DFT results

## bixbyite In2O3 in Ia-3, Hf on In's site next to N on O's site, in its lowest form at each charge
DD-r2SCAN results
remark: the pair may not be bound; the supercell may bias an open shell's anisotropy; not checked against measurements
(dE_f/dε_∥)_min over orientations, (001) biaxial strain, tension positive, q = +1, EF = E_VBM: -46 meV/%
max. slope of formation energy vs. (001) biaxial tensile strain across orientational variants of the defect, q = +1, EF = VBM: -8 meV/%
lowest slope of formation energy vs. tensile strain among defect orientations, uniaxial stress along [110], charge +1, Fermi level at the valence band maximum: -28 meV/%
upper limit over orientations of the formation energy vs. tensile strain slope, uniaxial stress along [110], charge +1, Fermi energy at the valence band edge: 2 meV/%

## rock-salt magnesium monoxide, pair made of Li incorporated on the Mg sublattice and N incorporated on the O sublattice (Li(Mg)–N(O)), lowest formation energy configuration for each q
DD-r2SCAN results
remark: the supercell may bias an open shell's anisotropy; not checked against measurements
lower bound over defect orientations of the formation energy change per unit tensile biaxial strain in the (001) plane, defect charge 0: -56 meV/%
maximum dE_f/dε over defect orientations for biaxial tensile strain in the (001) plane, charge state 0: -40 meV/%
rate of change of the formation energy with uniaxial-stress tensile strain along [110], q = 0, lowest value over orientations: -62 meV/%
maximum ∂E_form/∂ε over orientations, uniaxial tension along [110] with lateral relaxation, charge state 0: 10 meV/%